Calculated properties

K2Fe3CuAs4 (space group C222) / r2SCAN+rVV10 / volume 20.8 Å³ per atom